When an unsupported (100) nanosheet comprising 6 cationic layers of antipolar Pbca-ZrO2 (both surfaces with 1 × (2 F in place of one O) per 27 Å² cell each, indexed to a 10.1 Å × 5.3 Å × 5.1 Å cell) is calculated with r²SCAN+rVV10 (remark: not checked against measurements; the k-mesh can miss a band edge), the electron affinity E_vac − EC (bulk EC, avg. of both faces) is 4.64 eV.
We ran r²SCAN+rVV10 on a free-standing TiO2(101) thin film (rutile, P42/mnm, 6 cation layers) (peroxo groups on both faces, from 2 extra O on each per 50 Å², 2×1 cell) (remark: not checked against measurements; the k-mesh can miss a band edge) and found that its electron affinity E_vac − EC (bulk EC, avg. of both faces) is 5.17 eV.
When an unsupported (010) nanosheet comprising 6 cationic layers of antipolar Pbca-HfO2 (indices based on a 10.0 × 5.2 × 5.0 Å unit cell, -3% in-plane biaxial strain, no adsorbates) is calculated with r²SCAN+rVV10 (remark: not checked against measurements; the k-mesh can miss a band edge), the electron affinity E_vac − EC (bulk EC, avg. of both faces) is 3.40 eV.
When an unsupported (001) nanosheet of 8 cation layers taken from the Pbcn polymorph of GeO2 (isostructural with α-PbO2) (hkl relative to a 4.3 Å × 5.3 Å × 4.8 Å cell, unpassivated) is calculated with r²SCAN+rVV10 (remark: not checked against measurements; the k-mesh can miss a band edge), the electron affinity E_vac − EC (bulk EC, avg. of both faces) is 5.33 eV.